Calculated properties

Compound	Symmetry	System	Method	Remark	Result
bare silicon (001) surface with a 2×1 reconstruction	-	band of the Ge-B stretch of BH2 bonded to two Ge (mixed with the skeletal bend at Ge bonded to B, Ge and two Si; the lower in wavenumber of 2 such; one mode per cell) at the reacting site after the step BH3(g) → BH2* + H* (at the two atoms of one dimer (bare Ge and bare Ge)), 2.4 nm² cell	r2SCAN+rVV10	not checked against measurements; this method's intensities are noisy on Si and Ge, and weak ones by twofold or more; the product may have lower forms	infrared intensity I⊥ (per cell, field perpendicular to the surface plane) 0.0 km/mol
a 4-atom Pt cluster on monolayer WS2	-	lowest form found, unreacted with the surface	HSE06+D3(BJ)//r2SCAN+rVV10	the same calculation in r2SCAN+rVV10 missed its lab check	binding energy per atom relative to isolated adatoms (positive = bound) 0.95 eV; binding energy per atom relative to free atoms (positive = bound) 3.67 eV; reaction energy for dissociation into adsorbed fragments of 2 and 2 atoms 2.99 eV
alpha-quartz SiO2	P3_221, no. 154	carbon-fluorine pair (C_O–F_i), in its lowest form at each charge	HSE06	not checked against measurements	charge-state +1 relaxation volume, Fermi level pinned to the valence band edge 12.8 Å³; relaxation volume in charge state +1 with the Fermi level at the conduction band minimum 29.7 Å³; linear strain dependence of the formation energy under in-plane biaxial tension on (001), defect charge +1, Fermi level pinned at the valence band edge -43 meV/%; dE_f/dε for uniaxial stress ∥ [100] (ε > 0 in tension, q = +1, EF = E_VBM, min. over orientations) -35 meV/%; maximum strain derivative of the defect formation energy over orientations, uniaxial tension along [100], charge state +1, Fermi level at the VBM -12 meV/%
a-InGaZnO4	-	O atom (bonded to 3 In; 2.46 Å from the defect) at an O vacancy (charge +2; the missing O was bonded to 3 In and 1 Ga; nearest metals In at 2.1 Å, Ga at 2.3 Å, In at 2.5 Å, In at 3.0 Å and Ga at 3.3 Å)	HSE06 on r2SCAN geometries	such values missed their lab check; a learned potential made the glass; includes a lasting rearrangement of the glass	¹⁷O quadrupole coupling constant (C_Q) 6.84 MHz
C54 TiSi2	Fddd, no. 70	aluminum incorporated on the silicon sublattice (Al_Si)	PBEsol	not checked against measurements	defect relaxation volume 3.5 Å³; biaxial strain coefficient of the formation energy, (001) plane, tensile strain positive -42 meV/%; strain coefficient of the formation energy for uniaxial stress along [100], tension positive -22 meV/%
hydroxylated monoclinic HfO2(001), with 7.6 bridging OH per nm²	-	reaction O-H* + InMe3 → O-InMe2* + CH4 (first ligand exchange), 1.06 nm² cell	RPBE//r2SCAN+rVV10	r2SCAN+rVV10 missed its lab check on barriers	Ea (from the adsorbed state) 0.58 eV; ΔETS (vs. separated reactants) 0.77 eV; reverse barrier from the adsorbed products 1.62 eV; overall activation energy (maximum energy increase from any state to any later state, including desorption) 0.77 eV
the aqueous equilibrium [HfF2(OH)4]²⁻ + HF ⇌ [HfF3(OH)3]²⁻ + H2O	-	-	ωB97M-V/C-PCM//B3LYP-D4 with no outer waters	not checked against measurements, and ωB97M-V/SMD's mean absolute error on binding constants is 8.1 log units	log K at 25 °C 12.8
interstitial hydrogen in amorphous indium gallium zinc oxide (In:Ga:Zn = 3:2:1)	-	174-atom sample no. 8	r2SCAN + transition-state theory	a learned potential made the glass; not checked against measurements	DH/DD at 100 °C 1.3; DH/DD at 200 °C 1.4; DH/DD at 300 °C 1.4; DH/DD at 400 °C 1.4
one Cu atom on a free-standing octahedral (1T) ZrS2 monolayer missing one S atom from the upper face and a nearest S atom from the lower face	-	-	rev-vdW-DF2 on r2SCAN+rVV10 geometries	the same calculation in r2SCAN+rVV10 missed its lab check; the empty opening is metastable	maximum binding energy over all sites, relative to the free atom (positive = bound) 3.38 eV; ETS (through-sheet penetration, free atom = 0) -2.54 eV; relative energy of the deepest site (zero: adatom on pristine sheet) -0.52 eV; relative energy of the pass-through transition state (zero: adatom on pristine sheet) 0.32 eV
bare AlN(10-10)	-	etch step *AlCl2 + HCl(g) → *AlCl2-Cl + H (on 1 N) (HCl splitting its H-Cl bond; once the site has reacted with 2 HCl), 0.93 nm² cell	HSE06-D3(BJ)//r2SCAN+rVV10	the reference surface relaxed to a lower form; the site starts with other ligands than the equation's	theoretical thin-slab bandgap (before the etch step, surface states included) 3.98 eV; HOMO level of the slab before the etch step (E_vac = 0) -7.36 eV; slab LUMO energy vs. vacuum before the reaction step -3.38 eV
corundum (Al2O3)	-	germanium-vacancy pair (Ge_Al–V_Al), charge +1, spin 3/2, about C3 symmetry, nucleus: O with 4 Al at 1.86 to 2.04 Å, 2.28 Å from the atom with the most spin, mean of 3 alike	HSE06	a state with opposed spins is lower; the ground state is unsure	atomic p spin population ρp (PAW sphere) 0.131 electrons
otherwise hydrogen-terminated Si(001) 2x1 surface	-	reaction B2H6(g) → BH3* + BH3(g) (dissociative adsorption; one BH3 stays on the Ga atom) at the two atoms of one dimer (bare Si and bare Ga), 2.36 nm² cell	HSE06-D3(BJ)//r2SCAN+rVV10	not checked against measurements	adsorption energy before reaction (negative if bound) -0.43 eV; reaction energy from separated reactants to separated products 0.44 eV
gaseous Pb(NMe2)3	-	-	PBE0-D3(BJ)	-	dipole moment 1.96 D; ε_HOMO -5.14 eV; theoretical ΔE_HOMO-LUMO 2.38 eV; zero-point vibrational energy 633.6 kJ mol⁻¹; standard entropy S° at 298 K 533 J/(mol K); harmonic frequency of the strongest IR band 2911 cm⁻¹
SiHCl* → SiH* + Cl* on Ni(111)	-	-	rev-vdW-DF2	this method missed its lab check	Ea from the adsorbed reactant 0.11 eV
oxygen vacancy (V_O) close to the interface between amorphous Al2O3 and amorphous SiO2	-	1.2 Å into the amorphous Al2O3 from interface 2, at a site bonded to 2 Al	TASK	one site in one model; a metastable level in HSE06; the same calculation in HSE06 missed its lab check	thermodynamic transition level ε(+1/0) relative to the valence band maximum of amorphous Al2O3 1.88 eV
the gas-phase dissociation Zr(OMe)3(SMe) → Zr(OMe)3 + SMe	-	-	B2GP-PLYP-D3(BJ)//ωB97X-D3(BJ)	not checked against measurements	bond strength (BDE, 0 K) 3.71 eV
Si dangling bond (two O neighbors and one Si neighbor) near the interface between SiO2 and Si0.75Ge0.25(110) pseudomorphically strained to Si	-	1.4 Å into the amorphous SiO2 from interface 1, total charge 0, reaction: Si-H + HF → Si-F + H2	r2SCAN+rVV10 + transition-state theory with a kT/h prefactor	one path at one site in one model; the products have a lower arrangement; not checked against measurements	log10 of the backward rate constant in s⁻¹, including ZPE correction, at 125 °C -12.9; log10 of the backward rate constant in s⁻¹, including ZPE correction, at 400 °C -2.1
HBr adsorbed on the bare (110) facet of Mo	-	coverage 0.89 per nm², reacted: split into Br (on Mo) and H (on Mo), 1 Br-H bond opened	rev-vdW-DF2	the same calculation in r2SCAN+rVV10 missed its lab check; other products may be lower	E_ads for reactive adsorption from the gas phase (negative if exothermic) -3.08 eV
beta-Si3N4	-	germanium incorporated on the nitrogen sublattice (Ge_N), charge +2, spin 1/2, on the N site with 3 Si at a mean 1.73 Å, about C1 symmetry, nucleus: Si with 3 N at 1.69 to 1.72 Å and 1 Ge at 2.23 Å, 2.23 Å from the atom with the most spin	HSE06	this charge is never the stable one; the isotropic part lacks core polarization	eigenvalue of A(²⁹Si) closest to zero -12.9 MHz; intermediate-magnitude principal value of the ²⁹Si hyperfine tensor -13.2 MHz; silicon-29 hyperfine interaction along the principal axis of strongest coupling -26.1 MHz
N penetration into NiAl(110) (Al/Ni termination)	-	1.4 N atoms/nm², from its most stable site up to 2.15 Å deep to that 2.15 to 4.3 Å deep	RPBE + harmonic transition-state theory on rescaled rev-vdW-DF2 geometries and vibrations	not checked against measurements	log₁₀(k/s⁻¹) at 200 °C 3.1; log₁₀(k/s⁻¹) at 300 °C 4.8; log₁₀(k/s⁻¹) at 400 °C 6.0
clean (0001) surface of ruthenium	-	reaction C6H6N* + NH3 → aniline + NH2* at a full inhibitor layer of aniline (bound by aniline → C6H6N* + ½ H2; 1.9 per nm²), 1.57 nm² cell	r2SCAN+rVV10	this method missed its lab check on layers' densities and losses	Ea from the adsorbed state 0.31 eV; saddle-point energy relative to the isolated reactants -0.66 eV; energy change of reaction from isolated reactants to adsorbed products -0.71 eV; reaction energy from the separated reactants to the separated products 2.10 eV; desorption energy of the gaseous by-product 2.81 eV
first transition state in the aqueous cleavage of the Si-H bond of Si(SiH3)(PH2)(OH)-H (a cluster model of silicon with phosphorus) by F⁻	-	3 further explicit waters, etchant at 1 mol/L, associative path; at this point: Si-F forms	B3LYP-D4/C-PCM	-	internuclear distance of the scissile Si–H bond to the leaving group 1.486 Å; modulus of the imaginary frequency ωi 90 cm⁻¹; interatomic distance r(Si-F) for the developing bond 2.257 Å; angle between the forming bond and the leaving-group bond 78 degrees
InSe monolayer, free-standing, with one top-side Se point vacancy and one Cu atom	-	where it lands from below	r2SCAN+rVV10	this method missed its lab check	height above the mid-plane of the sheet -2.67 Å
Si3 Ti5	P6_3/mcm, no. 193	Si randomly substituted for Ti, 6.2 per 100 lattice sites, or 10% of the Ti sites	PBEsol	-	atomic RMSD from ideal lattice sites 0.13 Å; largest principal strain against the perfect crystal at equal volume (in any cell, uncertain by up to 2 points) 0.9 %
single-atom Mo on a suspended graphene monolayer with a 21.8° misorientation tilt grain boundary built from pentagons and heptagons	-	where it lands	r2SCAN+rVV10	this method missed its lab check	vertical distance from the sheet midplane 2.25 Å
aqueous [Mg(C3H2O4)(H2O)4]	-	octahedral, singlet, ligand bound by 2 carboxyl O; ligand, in any protonation state: malonate	B3LYP-D4/C-PCM with 12 explicit outer waters	-	average Mg–O(carboxyl) bond length 2.040 Å; average Mg–O distance to the coordinated water molecules 2.125 Å; number of H-bonds donated by the solute to the outer waters 8; number of H-bonds accepted by the solute from the outer waters 7
Ta_5 cluster adsorbed on a freestanding MoS2 monolayer with a top-side S vacancy concentration of 1/16	-	unreacted with the surface	rev-vdW-DF2	the same calculation in r2SCAN+rVV10 missed its lab check; rests on an intact structure that is metastable against reacting with the surface; the flat form isn't level	energy of the heaped or upright form less the flat-lying form -1.11 eV
the reaction WBr5* + H* → WBr4* + HBr* on Si-terminated tetragonal WSi2(112)	-	-	RPBE//rev-vdW-DF2	this method puts whole depositions too far uphill; the surface itself rearranges	reaction energy at infinite separation of the adsorbed species 1.25 eV
bare Cu(111)	-	N atom (in C2H6N; bonded to 2 C, and to 2 Cu of the surface) of the adsorbed product of the step SiMe3(NMe2) → SiMe3* + NMe2*, coverage 1.14 per nm²	r2SCAN on r2SCAN+rVV10 geometries	the product may have lower forms	net Bader charge of the nitrogen atom in the ground state -1.11 e; Bader charge on core-ionised N, counting the hole's positive charge -1.15 e; Bader electron gain ΔN of the adsorbate in response to core ionization (overestimates the transferred charge) 0.64
fluorinated ZnO(10-10) in the wurtzite structure, 11.9×10¹⁴ F/cm²	-	reaction Zn* + 2 F* + 2 iPrOH(g) → Zn vacancy + Zn(OiPr)2(g) + 2 HF(g) at a top Zn atom (originally bonded to 4 F and 1 O), 1.34 nm² cell	r2SCAN+rVV10	this method missed its lab check on which materials etch; the surface is metastable, as it has a lower form	ΔE_overall per atom removed 3.36 eV
interstitial H near the interface of amorphous Al2O3 on amorphous InGa3Zn2O8	-	4.0 Å into the amorphous InGa3Zn2O8 from interface 1, bonded to 1 O at charge +1, bonded to 1 Ga + 1 Zn at charge -1	HISS	one site in one model; one charge is only metastable; the glass itself may hold the carrier; includes a wider rearrangement of the stack; the same calculation in HSE06 missed its lab check	thermodynamic transition level ε(+1/-1) relative to the valence band maximum of amorphous InGa3Zn2O8 4.07 eV
pristine TiN(100)	-	reaction AlMe2(OiPr) → AlMe(OiPr)* + Me* (AlMe2(OiPr) = isopropoxodimethylaluminium), 1.16 nm² cell	RPBE//r2SCAN+rVV10	r2SCAN+rVV10 missed its lab check on barriers	Ea from the adsorbed state 1.95 eV; saddle-point energy relative to the isolated reactants 1.23 eV